- LaSrZn<sub>2</sub>Sn<sub>2</sub> in P-3m1: DFT (r2SCAN) density of states N(E) averaged over approximately E<sub>F</sub> ± 0.2 eV 0.360 states/eV per atom
- NaLiGeTeO<sub>6</sub> in R3, -1% biaxial strain in the (0001) plane: PET-MAD-S 1.6 (machine-learned potential) volume 11.4 Å^3/atom
- NaLi<sub>2</sub>AcP<sub>2</sub> in P-3m1, +0.8% uniaxial strain along [0001]: PET-OMat-S (machine-learned potential) energy difference ΔE with respect to the unstrained lattice 0.315 meV atom⁻¹, applied uniaxial stress (σ > 0 for tension) 0.583 GPa
- Hf<sub>4</sub>SnS<sub>7</sub>Se<sub>3</sub> in P3m1: PET-OMAD-S+D3(BJ) (machine-learned potential) minimum optical phonon frequency ω<sub>min</sub> at the Γ point (imaginary modes negative) 17.26 1/cm